Na4SnSb3 [Pmm2] | r2SCAN+rVV10, from the optical spectrum | ħω_p (Drude) 2.83 eV
Ge2P2S6 [C2/m] | r2SCAN+rVV10 | volume 22.4 Å³/atom
AcBiOS2 [C2/m] | rev-vdW-DF2 | volume 24.1 Å³/atom
CaRhBN [P4/nmm] | PBEsol with the coupling to phonons | Sommerfeld coefficient 3.13 mJ/(mol K²)
Th2SnPo [R-3m], pair: Po Sn | PET-MAD scaled to r2SCAN, in a cluster expansion on structures that the potential relaxed and DFT didn't | order–disorder transition temperature from an MLIP-based cluster expansion scaled to DFT 500 K | T for full site disorder (MLIP-based CE, DFT-scaled) 510 K | antisite concentration at 1000 K from a DFT-scaled cluster expansion of a machine-learned potential 50 % | ordering energy ΔE_ord (CE of a machine-learned interatomic potential, with scaling to DFT) 24 meV atom⁻¹
HgGaF4 [P-1] | HSE06, on the structure from r2SCAN | optical dielectric constant ε_∞ calculated with HSE06 2.63
Li2OsP2 [P4/mbm] | r2SCAN | volume 14.0 Å³/atom
LiCrTe2 [P-3m1] | r2SCAN+rVV10 | conduction-band effective mass 1.03 m₀
Ba2Ta2O7 [Cmcm] | r2SCAN, of the electrons alone, at long wavelengths | optical anisotropy Δn 0.120 | index of refraction 2.085
YZn2In [Fm-3m] | r2SCAN | formation energy from the elements -0.32 eV/atom
CsGaPb2 [P4/mmm] | r2SCAN with spin-orbit coupling | E_g (r2SCAN+SOC) 0.05 eV | topologically nontrivial band gap (r2SCAN) 0.00 eV
AgGaCl5 [C2] | r2SCAN+rVV10 | theoretical density 3.52 g/cc | energy relative to competing phases 15 meV atom⁻¹ | atomisation energy per atom 2.85 eV/atom | DOS at E_F 0.11 per eV per atom